{"formula": "Cs2NaLiZn2Se4", "sg": "C222", "xc": "WC", "heat of formation [eV atom⁻¹]": -1.0}
{"formula": "ordered TiPtGe₀.₂₅Si₀.₇₅", "sg": "I4̄2m, #121", "xc": "PBEsol", "remark": "doubtful", "electron effective mass [m₀]": 0.53}
{"formula": "In₃GaN₂SbAs", "sg": "Cm, #8", "xc": "r2SCAN", "density of states within about 0.4 eV of the Fermi energy [states/eV per atom]": 0.094, "mixing energy relative to In₃GaN₂As₂ and In₃GaN₂Sb₂ in the Cm structure [meV atom⁻¹]": -3.552}
{"formula": "Na₂HgBr₃Cl", "sg": "Amm2, #38", "xc": "r2SCAN", "remark": "doubtful", "harmonic mean of the directional hole effective masses [m₀]": 1.457}